Simulation summary

half-Heusler LiMgSb(111) surface (F$\bar{4}$3m, #216) by r2SCAN (remark: may be polar) -> surface energy 0.6 J m-2
Mg15HgIn4 (P4/mmm), (115) surface by r2SCAN -> surface energy 0.6 J m-2
PtSi$_3$P$_2$($\bar{1}$12) surface (P1, #1) by r2SCAN -> surface energy 1.3 J m-2
LaBiF$_6$(100) surface (Amm2, #38) by r2SCAN+rVV10 -> surface energy 0.7 J m-2
Ti$_2$TaSn(010) surface (Cmcm, #63) by r2SCAN -> surface energy 1.8 J m-2
Ti$_3$NbIn$_2$N$_2$(0001) surface (P3m1, #156) by PBEsol -> surface energy 1.9 J m-2
As$_4$Se$_4$(001) surface (P2$_1$/c, #14) by r2SCAN+rVV10 -> surface energy 0.2 J m-2
Th$_4$Pd$_{15}$Cd(001) surface (P4/mmm, #123) by r2SCAN -> surface energy 1.3 J m-2
SrZrF$_6$(310) surface (Cmme, #67) by r2SCAN -> surface energy 0.6 J m-2
Mo$_3$B$_2$(110) surface (P4/mbm, #127) by r2SCAN -> surface energy 3.2 J m-2
CaNi$_3$Zn$_2$(21$\bar{3}$1) surface (P6/mmm, #191), no spin by r2SCAN -> surface energy 1.5 J m-2
BaAu$_5$(21$\bar{3}$1) surface (P6/mmm, #191) by r2SCAN -> surface energy 0.8 J m-2
Y$_6$Ni$_2$Rh(121) surface (Immm, #71), no spin by r2SCAN -> surface energy 1.2 J m-2
CaLa$_2$SnN(100) surface (P4/mmm, #123) by r2SCAN -> surface energy 0.8 J m-2
Gd$_2$Ni$_8$P(131) surface (Amm2, #38) by r2SCAN -> surface energy 1.9 J m-2
Ho$_3$AlC$_3$(001) surface (Pnma, #62) by r2SCAN -> surface energy 1.2 J m-2
Si$_2$BP(100) surface (I2$_1$2$_1$2$_1$, #24) by r2SCAN -> surface energy 1.5 J m-2
Sc2Ni2Sn (P4/mbm), (201) surface, no spin by r2SCAN -> surface energy 1.3 J m-2
MgNi4O8 (R-3m), (01-15) surface by r2SCAN+U (remark: may be polar) -> surface energy 1.1 J m-2
Ba$_4$Bi$_2$O$_9$(11$\bar{2}$4) surface (P6$_3$/mmc, #194) by r2SCAN -> surface energy 0.6 J m-2
orthorhombic Ti$_2$NbAl(110) surface by r2SCAN -> surface energy 2.1 J m-2
Th$_3$Ni$_2$B$_2$C$_3$(114) surface (I4/mmm, #139), no spin by r2SCAN -> surface energy 1.5 J m-2
Fe6GeB2 (Immm), (110) surface by r2SCAN -> surface energy 1.9 J m-2
Co$_7$NiSi$_{16}$(331) surface (Fm$\bar{3}$m, #225), no spin by r2SCAN -> surface energy 1.9 J m-2